Simulation summary

rev-vdW-DF2 run on HI adsorbed on PF3-precovered Mo(110) with 3.6 PF3 per nm², surface cell area 1.12 nm² finished: Bader charge on the adsorbate (net) = 0.06 e, ΔWF on adsorption = -0.33 eV, highest harmonic vibrational frequency of the adsorbate = 1809 cm^-1
r2SCAN molecular dynamics run on amorphous SiO2 carrying 2.1 Me3SiO and 2.1 OH per square nanometre, one impact of a neutral 50 eV Ar atom, normal impact, aimed 0.1 Å from the top Si atom, perpendicular distances of the path 1.55 Å to H 1.8 Å above the top and 1.67 Å to H 1.9 Å above the top, slab temperature 0 K, depth zero at the host's highest atom, positive into the slab, negative above (remark: the total energy wasn't well conserved; one trajectory, not a mean; a learned potential made the glass) finished: kinetic energy of the projectile at t = 0.8 fs = 50.00 eV, kinetic energy of the projectile at t = 5 fs = 49.85 eV, kinetic energy of the projectile at t = 9.2 fs = 48.94 eV, kinetic energy of the projectile at t = 13.4 fs = 45.85 eV, kinetic energy of the projectile at t = 17.8 fs = 38.31 eV, kinetic energy of the projectile at t = 23.5 fs = 9.38 eV